[r2SCAN with spin–orbit coupling] LiNbO3-type PbZnO3, mobile electrons (remark: The undoped crystal's own electrons and holes change the coefficient by 10 μV/K or more up to 10¹⁸ per cm³ at 300 K, up to 10¹⁹ at 600 K and up to 10¹⁹ at 900 K, and the second set's often at heavier doping and lower temperature too. Those values hang on the gap, and on giving electrons and holes the same relaxation time. r2SCAN usually makes a gap too narrow. HSE06 gives these bands a gap of 1.19 eV): highest power factor over relaxation time (with a coefficient of at least 100 microvolt per K, 900 K) = 7.5 ×10¹⁰ W/(m K² s)
[r2SCAN with spin–orbit coupling] monoclinic ZnBeSe2 (Cm), mobile electrons: Seebeck coefficient at 600 K (doping 1e+18 per cm³) = -533 μV/K, Seebeck coefficient at 600 K (doping 1e+19 per cm³) = -345 μV/K, Seebeck coefficient at 600 K (doping 1e+20 per cm³) = -187 μV/K, Seebeck coefficient at 600 K (doping 1e+21 per cm³) = -67 μV/K
[r2SCAN+U] trigonal FeAl2F9 (P-3m1) (remark: has imaginary modes; without LO-TO splitting): highest zone-center phonon frequency = 746 cm-1
[r2SCAN meta-GGA] cubic KY3F10: rms displacement along one axis at 0 K (K) = 0.068 Å, rms displacement along one axis at 0 K (Y) = 0.035 Å, rms displacement along one axis at 0 K (F) = 0.063 Å